Simulation summary

At the r²SCAN level, Ru2CuAl6 in C2/m (2.5 GPa) shows a longest center-to-vertex distance in the Ru coordination polyhedron of 3.172 angstrom and a (V − V0)/V0 of -1.529 %.
At the HSE level, TiSi2-type RuAl2 shows a longest center-to-vertex distance in the Ru coordination polyhedron of 2.715 angstrom.
According to GGA-PBEsol, Mn2Ru5RhGa4 in Cm (+1% biaxial strain in the (010) plane) (remark: not the ground state) has a longest center-to-vertex distance in the Ru coordination polyhedron of 3.031 angstrom and a relative change in the (010) interplanar spacing of -0.944 %.